## Sr2Ca(BO3)2 (No. 12), p-type conduction
HSE06 + SOC results
300 K Seebeck coefficient when doped to 1e+18 carriers per cubic centimeter: 640 μV K⁻¹
300 K Seebeck coefficient when doped to 1e+19 carriers per cubic centimeter: 442 μV K⁻¹
300 K Seebeck coefficient when doped to 1e+20 carriers per cubic centimeter: 244 μV K⁻¹
300 K Seebeck coefficient when doped to 1e+21 carriers per cubic centimeter: 73 μV K⁻¹

## In3AsP2 (No. 9)
r2SCAN+rVV10 results
remark: without LO-TO splitting
top zone-centre optical mode: 335 cm⁻¹

## HfB2O5 (No. 14), calculated at 300 K
r2SCAN results
lattice thermal conductivity along the a axis: 14 W/(m·K)
b-axis lattice thermal conductivity: 12 W/(m·K)
LTC along the c-axis: 13 W/(m·K)

## Nb2RuPtSn2 (No. 122), calculated at 300 K
r2SCAN results
frequency at 50% cumulative lattice thermal conductivity: 54 cm⁻¹
frequency at 90% cumulative lattice thermal conductivity: 136 cm⁻¹